rev-vdW-DF2 run on CH3OH* + Br* → CH3O* + HBr* step on the (111) surface of Mo (remark: this method missed its lab check) finished: activation energy Ea (reference: reactants adsorbed separately) = 1.51 eV
RPBE//rev-vdW-DF2 run on CHCCHCCCHCHO* + O* → CHCCHCCCHCO* + OH* step on the (10-11) surface of Ru (remark: a lower path, on which other bonds change too, may exist; the barrier may be far too high, as the path may not begin at the reactant's lowest pose) finished: activation energy Ea (reference: reactants adsorbed separately) = 2.04 eV
optB88-vdW//rev-vdW-DF2 run on reaction Rh(chd)* + O* → Rh(cyclo[CH2CHCHCHCHCH])* + OH* on Rh(111), chd: 1,3-cyclohexadiene (remark: the same calculation in rev-vdW-DF2 missed its lab check) finished: activation energy Ea (reference: reactants adsorbed separately) = 1.00 eV